Calculated properties

NZP-type NaZr2(AsO4)3 | r²SCAN | in-plane (ab) hole effective mass: 1.8 m_e | c-axis hole effective mass: 7.0 m_e
Sc2TiAuN in P4/mmm | r²SCAN | lightness in the CIE L*a*b* color space: 76 | a* value: 0.00 | b* value: 3 | CIELAB chroma: 3
monoclinic Na2TiOS2 in No. 14 | r²SCAN shifted to the HSE06 gap | c-axis refractive index at 589 nm: 1.98 | index of refraction along b at a wavelength of 589 nm: 2.14 | RI (589 nm, ⊥ bc plane): 2.33
Rh5Sb in Cmmm | r²SCAN | interband contribution to ε2 at 3 eV: 19 | interband contribution to ε2 at 5 eV: 6.4
Lu2WO6 in P2/c | r²SCAN + SOC | valence-band spin splitting Δv: 0.00 meV | valence-band linear Rashba/Dresselhaus spin-splitting coefficient: 0.00 eV Å | conduction band spin-splitting energy: 0.00 meV | spin-splitting coefficient αCB: 0.00 eV Å
Mg2Pd8Ag in C2/m | r²SCAN | Pd 4d orbital occupancy per atom: 9.5 | occupied Pd 4d band centre relative to EF: -2.36 eV | Ag 4d orbital occupancy per atom: 9.8 | occupied Ag 4d band centre relative to EF: -4.26 eV
orthorhombic Y3RhPt2InSn2 in No. 38 | r²SCAN | average atomic basin volume of yttrium from Bader analysis: 15.1 Å3 | average atomic basin volume of rhodium from Bader analysis: 21.8 Å3 | average atomic basin volume of platinum from Bader analysis: 28.4 Å3 | average atomic basin volume of indium from Bader analysis: 22.0 Å3 | average atomic basin volume of tin from Bader analysis: 23.2 Å3
rhombohedral Na4LiPa3S8 in No. 166 | r²SCAN | average Bader charge of Na: 0.87 e | average Bader charge of Li: 0.91 e | average Bader charge of Pa: 2.14 e | average Bader charge of S: -1.35 e